DFT results

- CaCd3O4 in Cmmm: HSE06 calculated least direct gap 1.59 eV